Calculated properties

| Compound | Space group | Case | experiment | Method | Remark | Result |
|---|---|---|---|---|---|---|
| Co1 Fe1 Pd6 | No. 123 | (001) biaxial strain, ε = -0.75% | - | PBEsol | - | average DOS within approximately ±0.2 eV of the Fermi level 1.318 states/eV per atom; electron spin polarization in an energy window around EF -61.86 %; largest atomic spin magnetic moment 3.190 μ_B; E_MCA (positive: easy axis, negative: easy plane) -0.028 meV per atom; magnetocrystalline anisotropy constant K (K > 0 for an easy axis) -0.322 MJ/m³; orbital magnetic moment of the most magnetic element 0.071 μ_B |
| Cs1 Ga1 Se2 | No. 15 | - | - | HSE06 | - | theoretical band gap Eg 3.5 eV |
| zinc diphosphide (ZnP₂) | No. 33 | - | ZnP2 (phase not stated): formation enthalpy -24.3 kcal/mol (298 K) | LAK | doubtful: it includes the strain energy of another functional's geometry | formation energy from the elements -0.4 eV/atom |
| Bi1 Ga4 P3 | No. 121 | - | - | HSE06 | - | density ρ 5.310 g/cm3; mean nearest-neighbor separation 2.412 angstrom; lattice parameter along the a axis 5.670 angstrom; lattice parameter c 11.30 angstrom; mean bond length between the Bi site and its 4 nearest neighbours 2.647 angstrom |
| Cs2 F6 Li1 N1 | No. 225 | at p = 9 GPa | - | GLLB-SC | - | effective mass of electrons 2.25 mₑ |
| Al5 Ni3 Pt2 | No. 12 | - | - | PBEsol | - | average DOS within approximately ±0.2 eV of the Fermi level 0.388 states/eV per atom |
| Mo1 Pd9 Ta2 | No. 123 | (001) biaxial strain, ε = +3.6% | - | EAM (force field) | - | strain energy per atom -5.115 meV per atom; mean biaxial stress (tension positive) -1.495 GPa |
| Br2 I1 K1 | No. 194 | - | - | PBEsol | - | formation energy from the elements -1.1 eV/atom |
| Cu1 Ge1 La3 S7 | No. 173 | - | - | HSE06 | - | formation energy from the elements -1.8 eV/atom |
| Be1 Cd3 Pb2 Se6 | No. 156 | - | - | r²SCAN | - | effective mass of electrons 0.66 mₑ |
| Nb1 Se5 Te3 W3 | No. 156 | +1.5% [0001] uniaxial strain | - | r2SCAN+rVV10 | - | lattice parameter along the a axis 3.422 angstrom; lattice parameter c 27.36 angstrom; density ρ 8.512 g/cm3; mean nearest-neighbor separation 2.601 angstrom; shortest Se–X distance (X in the first shell) 2.547 angstrom; maximum first-shell Se–neighbour separation r_max 2.569 angstrom |
| Rh2 Sn1 Zr1 | No. 225 | fixed ZrCo₂Sn cell | - | WC | - | average DOS within approximately ±0.2 eV of the Fermi level 0.856 states/eV per atom; mean magnitude of the group velocity on the Fermi surface 3.012 10⁵ m/s |
| Al2 Co1 Pt1 | No. 1 | - | - | HISS | doubtful: it includes the strain energy of another functional's geometry | energy relative to the P21 ordering 31.14 meV per atom |
| FePdNi6 | P4/mmm | - | - | PBEsol | - | density ρ 9.653 g/cm3; mean nearest-neighbor separation 2.464 angstrom; lattice parameter along the a axis 5.026 angstrom; lattice parameter c 3.504 angstrom; mean bond length between the Pd site and its 12 nearest neighbours 2.526 angstrom |
| Ti3Nb3Pd2 | R32 | - | - | r²SCAN | - | average DOS within approximately ±0.2 eV of the Fermi level 0.724 states/eV per atom |
| C2 In2 Ti1 Zr3 | No. 156 | - | - | r2SCAN+rVV10 | - | mean atomic volume 17 Å^3/atom |
| Ba1 Pb2 Rb2 Te4 | No. 12 | - | - | r²SCAN | doubtful: it includes the strain energy of another functional's geometry | formation energy from the elements -1.1 eV/atom |
| Cd1 S1 Se1 Sn1 | No. 186 | - | - | vdW-DF-cx | doubtful | effective mass of electrons 0.48 mₑ |
| Sc5Ag4Al | P4/mmm | +0.75% biaxial strain in the (100) plane | - | r²SCAN | - | theoretical band gap Eg 0.0 eV |
| Cu1 Mn1 O2 | No. 2 | (001) biaxial strain, ε = -2% | - | LDA | - | magnetic moment 0.0 Bohr magnetons per atom |
| ordered Sr₂.₅Ca₀.₅Cd₂ | No. 123 | (001) biaxial strain, ε = +2% | - | PBEsol | - | average DOS within approximately ±0.2 eV of the Fermi level 0.820 states/eV per atom; strain energy per atom 3.512 meV per atom; mean biaxial stress (tension positive) 0.854 GPa |
| ordered MgS₀.₈Te₀.₂ | No. 82 | - | - | LDA | - | formation energy from the elements -1.4 eV/atom |
| Ni5 Rh4 Ru1 | No. 156 | - | - | AM05 | - | average DOS within approximately ±0.2 eV of the Fermi level 1.689 states/eV per atom; electron spin polarization in an energy window around EF -34.49 %; largest atomic spin magnetic moment 0.747 μ_B |
| Ba2 Nb1 O6 Ti1 | No. 123 | under +1.12% shear between [100] and [001] | - | PBEsol | - | average DOS within approximately ±0.2 eV of the Fermi level 0.205 states/eV per atom; strain energy per atom 0.522 meV per atom; shearing stress (τ) 1.142 GPa |